Computed values

A Cl atom (bonded to Ta) of intact adsorbed TaCl5 on bare MgO(100) (coverage 0.71 per nm²) was studied in r2SCAN ΔSCF on r2SCAN+rVV10 geometries (remark: its lab check passed, but had no case like this; a bond of the surface opens), where its Cl 2p3/2 BE (vs. E_vac of the adsorbate-free surface, one-point calibration to experiment) equals 202.91 eV. SiMe3Cl adsorbed on amorphous Ta2O5 with 4.7 OH per nm² (coverage 0.79 per nm², intact) was studied in ωB97M-V//r2SCAN+rVV10 (remark: not checked against measurements; one small patch, and a learned potential made the glass; the surface is metastable, as it has a lower form; at best metastable, as a reacted form is lower in r2SCAN+rVV10), where its adsorption energy, negative when adsorption is favourable equals -0.85 eV. A Pb_Nb center in ferroelectric LiNbO3 [R3c] (chemical potentials referenced to the elemental phases) was studied in HSE06 (remark: a hybrid suits this metal reservoir poorly; not checked against measurements), where its defect formation energy at mid-gap equals 8.06 eV, its most stable charge state with the Fermi level at midgap equals -1 e, its formation energy (charge +1, Fermi level at VBM) equals 7.92 eV, its formation energy (charge -1, Fermi level at VBM) equals 10.63 eV and its formation energy (charge -3, Fermi level at VBM) equals 17.80 eV. Pca2₁ ZrO2 with 12.5% Ga on cation sites, compensated by vacancies on 3.12% of O sites (in-plane lattice fixed to the polar phase's (001) plane at -2% biaxial strain, most stable orientation of this phase, one Zr28Ga4O62 special quasirandom structure) was studied in r2SCAN (remark: not checked against measurements), where its relative phase energy with the monoclinic film taken as zero equals 10.9 meV per formula unit.